| compound | symmetry | case | functional | remark | result | experiment |
|---|---|---|---|---|---|---|
| TiMoS4 | No. 8 | nanosheet, 1 ML | PET-OMat-S (machine-learned potential) | doubtful: it includes the strain energy of another functional's geometry | formation energy -1.0 eV/atom | - |
| Rb2LiInF6 | No. 225 | strontium at the rubidium position, 1 out of 8 | DFT (PBEsol) | - | substitutional energy -0.4 eV | - |
| Rh2WO6 | No. 136 | (001)-oriented surface, 13.5 Å thin film | DFT (r2SCAN) | - | electron affinity 4.2 eV | - |
| Nb5WC2N4 | No. 156 | phosphorus at the nitrogen position (site 4 of 4), 1 out of 16 | hybrid DFT (HSE06) | - | average DOS within approximately ±0.4 eV of the Fermi level 0.243 states/eV per atom | - |
| MgWRh2 | No. 123 | (110)-oriented surface, 8.1 Å thin film | HISS | doubtful: it includes the strain energy of another functional's geometry | surface energy 2.1 J/m2 | - |
| Cs2NiBr5 | No. 107 | (100)-oriented surface, 11.3 Å thin film | hybrid DFT (HSE06) | - | theoretical band gap E_g 0.9 eV | - |
| Fe4Pt3Ni | P4/mmm | - | DFT (PBEsol) | - | formation energy -0.1 eV/atom | - |
| barium magnesium fluoride | No. 36 | copper at the magnesium position, 1 out of 4 | hybrid DFT (HSE06) | - | substitutional energy 5.5 eV | - |
| Sc4Cu2ZnAl | R-3m | (11-20) surface, 4.6 Å film | hybrid DFT (HSE06) | - | work function 3.6 eV | - |
| Rb4PbBr6 | No. 167 | - | hybrid DFT (HSE06) | - | theoretical largest eigenvalue gap in the neighborhood of the Fermi level 4.818 eV; theoretical energy gap between occupied and unoccupied states 4.818 eV | - |
| FeCoPt | No. 107 | (100)-oriented surface, 5.3 Å thin film | MS0 | - | average DOS within approximately ±0.2 eV of the Fermi level 0.564 states/eV per atom; spin polarisation of the electronic states near the Fermi level -41.68 %; largest atomic spin magnetic moment 3.103 Bohr magnetons | - |
| YScRhPt | P4mm | neutral Sc vacancy, 32-atom cell | DFT (PBEsol) | - | average DOS within approximately ±0.4 eV of the Fermi level 0.499 states/eV per atom | - |
| Sc6S5 | C2/m | (110) surface, 5.2 Å film | DFT (LDA) | - | average DOS within approximately ±0.2 eV of the Fermi level 0.928 states/eV per atom | - |
| Sc3SnCN | No. 164 | sulfur at the nitrogen position, 1 out of 6 | DFT (LDA) | doubtful: it includes the strain energy of another functional's geometry | substitutional energy 1.0 eV | - |
| AuAsTe | - | thin (010)-oriented layer, approximately 8 Å thick, indexed in the ordered unit cell, with P on the outermost As sites | hybrid DFT (HSE06) | - | average DOS within approximately ±0.2 eV of the Fermi level 0.276 states/eV per atom | - |
| calcium carbide-III | - | germanium at the carbon position (4-fold site), 1 out of 48 | r²SCAN+SOC | doubtful: it includes the strain energy of another functional's geometry | substitutional energy 2.6 eV | - |
| Ni6InGa | No. 123 | neutral indium antisite on the nickel site (next to 4 In and 8 Ni), supercell of 32 atoms | r²SCAN+rVV10 | - | average DOS within approximately ±0.4 eV of the Fermi level 0.639 states/eV per atom; spin polarisation of the electronic states near the Fermi level -41.19 %; net spin magnetic moment per cell 5.039 Bohr magnetons; largest atomic spin magnetic moment 0.443 Bohr magnetons | - |
| CaMn2NP | No. 63 | - | DFT (PBEsol) | - | softest optical mode frequency at q = 0 (negative if unstable) 168.0 cm⁻¹ | - |
| Ca2YAg | No. 99 | neutral yttrium vacancy, supercell of 32 atoms | DFT (r2SCAN) | - | mean outward NN displacement Δr around the defect 0.225 Å; largest displacement of a host atom 3.004 Å | - |
| LaTa3O9 | No. 62 | neutral oxygen vacancy (site 4 of 6), supercell of 52 atoms | hybrid DFT (HSE06) | - | theoretical largest eigenvalue gap in the neighborhood of the Fermi level 3.141 eV; theoretical energy gap between occupied and unoccupied states 0.842 eV | undoped LaTa3O9 (perovskite): band gap = 3.87 eV |
| ZrPS | No. 129 | (100)-oriented surface, 3.6 Å thin film | mBEEF | - | work function 4.9 eV | - |
| MnFeS3 | No. 11 | (010)-oriented surface, 8.1 Å thin film | PBEsol+DMFT | - | largest screened d-shell local moment in the paramagnetic phase 2.138 Bohr magnetons; max. d-shell μ_inst 2.696 Bohr magnetons | - |
| Ca2Ru2O7 | I41/amd | - | DFT (PBEsol) | - | average DOS within approximately ±0.4 eV of the Fermi level 0.648 states/eV per atom | - |
| Co3Ga2 | P4/mmm | - | PET-OMat-S (machine-learned potential) | - | G_VRH 60.53 GPa; E_VRH 162.5 GPa; elastic stiffness constant C11 212.4 GPa; elastic stiffness constant C12 141.8 GPa; elastic stiffness constant C13 160.9 GPa; elastic stiffness constant C33 197.0 GPa | - |
| Fe8Ga | No. 139 | (110)-oriented surface, 6.0 Å thin film | BEEF-vdW | - | work function 4.9 eV | - |
| In4GaPAs4 | No. 8 | (010)-oriented surface, 4.2 Å thin film | HLE16 | - | VBM depth below vacuum 6.5 eV | - |
| Hf2FeIr2CuGa2 | No. 115 | zirconium at the hafnium position, 25% Zr substitution | HSEsol | - | average DOS within approximately ±0.4 eV of the Fermi level 0.347 states/eV per atom; spin polarisation of the electronic states near the Fermi level 35.47 %; net spin magnetic moment per cell 4.733 Bohr magnetons; largest atomic spin magnetic moment 2.760 Bohr magnetons | - |
| CdZnS2 | P3m1 | neutral Zn vacancy (site 1 of 3), 36-atom cell | DFT (PBEsol) | doubtful: the moment doesn't fit the electron count, so bands are partly filled on this k-mesh | theoretical largest eigenvalue gap in the neighborhood of the Fermi level 1.155 eV; theoretical energy gap between occupied and unoccupied states 0.000 eV | - |
| B5N4P | Imm2 | C substituting for N (site 2 of 2), 1 in 20 | hybrid DFT (HSE06) | - | theoretical largest eigenvalue gap in the neighborhood of the Fermi level 0.862 eV; theoretical energy gap between occupied and unoccupied states 0.000 eV | - |
| Sc6ZnCd4Si | No. 38 | - | DFT (r2SCAN) | - | average DOS within approximately ±0.4 eV of the Fermi level 0.722 states/eV per atom; mixing energy relative to Sc6Zn5Si and Sc6Cd5Si in the Cmmm structure 18.54 meV atom⁻¹ | - |
| Ta2CN | No. 187 | (11-20)-oriented surface, 4.5 Å thin film | BEEF-vdW | doubtful: it includes the strain energy of another functional's geometry | surface energy 3.0 J/m2 | - |
| Ag8Cu | No. 2 | (010)-oriented surface, 9.7 Å thin film | DFT (r2SCAN) | doubtful | average DOS within approximately ±0.2 eV of the Fermi level 0.305 states/eV per atom | - |